First-principles data

Q: What does PET-OMat-S (machine-learned potential) give for B₈Co₃Ni₅ in Cm?
A: The modulus of rigidity (Hill average) is 115.3 GPa, the isotropic Young's modulus in the Voigt–Reuss–Hill (VRH) scheme is 303.4 GPa, the Poisson's ratio (Voigt–Reuss–Hill average) is 0.315, the polycrystalline longitudinal sound velocity is 7.655 km/s, the polycrystalline shear wave velocity is 3.976 km/s and the θ_D from elastic constants is 664.6 K.

Task: estimate the PET-OMat-S (machine-learned potential) result for Ru3Ni in P4/mmm.
Answer: modulus of rigidity (Hill average) 141.2 GPa, isotropic Young's modulus in the Voigt–Reuss–Hill (VRH) scheme 358.8 GPa, second-order elastic constant C11 479.6 GPa, second-order elastic constant C12 110.8 GPa, second-order elastic constant C13 207.2 GPa and second-order elastic constant C33 342.9 GPa

Q: What does PET-MAD-S 1.6 (machine-learned potential) give for Ca₄S₅Zn in R3̄m?
A: The modulus of rigidity (Hill average) is 21.83 GPa, the isotropic Young's modulus in the Voigt–Reuss–Hill (VRH) scheme is 58.93 GPa, the second-order elastic constant C11 is 93.99 GPa, the second-order elastic constant C12 is 60.78 GPa, the second-order elastic constant C13 is 41.21 GPa and the second-order elastic constant C33 is 115.3 GPa.

Task: estimate the PET-OMat-S (machine-learned potential) result for Zr2WGe6 in C222.
Answer: modulus of rigidity (Hill average) 85.53 GPa, isotropic Young's modulus in the Voigt–Reuss–Hill (VRH) scheme 209.0 GPa, Poisson's ratio (Voigt–Reuss–Hill average) 0.222, polycrystalline longitudinal sound velocity 5.291 km/s, polycrystalline shear wave velocity 3.162 km/s and θ_D from elastic constants 402.8 K

Q: What does DFT (PBEsol) give for ordered CdS₀.₂₅Se₀.₇₅ in P3m1?
A: The modulus of rigidity (Hill average) is 15.23 GPa, the isotropic Young's modulus in the Voigt–Reuss–Hill (VRH) scheme is 41.77 GPa, the second-order elastic constant C11 is 75.48 GPa, the second-order elastic constant C12 is 46.20 GPa and the second-order elastic constant C13 is 39.63 GPa.

Q: What does r2SCAN meta-GGA give for InHOSe in P21/m?
A: The modulus of rigidity (Hill average) is 14.53 GPa, the isotropic Young's modulus in the Voigt–Reuss–Hill (VRH) scheme is 39.01 GPa, the Poisson's ratio (Voigt–Reuss–Hill average) is 0.343, the polycrystalline longitudinal sound velocity is 3.446 km/s and the polycrystalline shear wave velocity is 1.686 km/s.

Q: What does MACE-MPA-0 (machine-learned potential) give for CuLi₂PS₄ in I4̄2m?
A: The modulus of rigidity (Hill average) is 17.10 GPa, the isotropic Young's modulus in the Voigt–Reuss–Hill (VRH) scheme is 44.96 GPa, the second-order elastic constant C11 is 63.80 GPa, the second-order elastic constant C12 is 39.12 GPa, the second-order elastic constant C13 is 27.95 GPa and the second-order elastic constant C33 is 51.39 GPa.

Q: What does DFT (PBEsol) give for ordered Cs₀.₅K₀.₅GeSb in P3m1?
A: The modulus of rigidity (Hill average) is 16.66 GPa, the isotropic Young's modulus in the Voigt–Reuss–Hill (VRH) scheme is 41.65 GPa, the second-order elastic constant C11 is 52.65 GPa, the second-order elastic constant C12 is 19.15 GPa and the second-order elastic constant C13 is 15.48 GPa.

Q: What does DFT-LDA give for HNaSe in P2₁/m?
A: The modulus of rigidity (Hill average) is 11.81 GPa, the isotropic Young's modulus in the Voigt–Reuss–Hill (VRH) scheme is 30.63 GPa, the Poisson's ratio (Voigt–Reuss–Hill average) is 0.296, the polycrystalline longitudinal sound velocity is 3.558 km/s and the polycrystalline shear wave velocity is 1.914 km/s.

Q: What does PET-OMat-S (machine-learned potential) give for ordered Ta₀.₂Nb₀.₈Mo in P4/mmm?
A: The modulus of rigidity (Hill average) is 56.50 GPa, the isotropic Young's modulus in the Voigt–Reuss–Hill (VRH) scheme is 155.8 GPa, the second-order elastic constant C11 is 338.3 GPa, the second-order elastic constant C12 is 150.8 GPa, the second-order elastic constant C13 is 150.9 GPa and the second-order elastic constant C33 is 339.3 GPa.

Q: What does vdW-DF-cx give for S₂Sn in R3̄m?
A: The modulus of rigidity (Hill average) is 23.84 GPa, the isotropic Young's modulus in the Voigt–Reuss–Hill (VRH) scheme is 58.63 GPa, the second-order elastic constant C11 is 123.2 GPa, the second-order elastic constant C12 is 29.29 GPa and the second-order elastic constant C13 is 14.35 GPa.

Task: estimate the PET-OMat-S (machine-learned potential) result for Mo3Fe in Pm-3n (on the lattice of V3Fe).
Answer: modulus of rigidity (Hill average) 161.8 GPa, isotropic Young's modulus in the Voigt–Reuss–Hill (VRH) scheme 437.6 GPa, second-order elastic constant C11 806.6 GPa, second-order elastic constant C12 335.4 GPa, second-order elastic constant C44 125.3 GPa and Poisson's ratio (Voigt–Reuss–Hill average) 0.352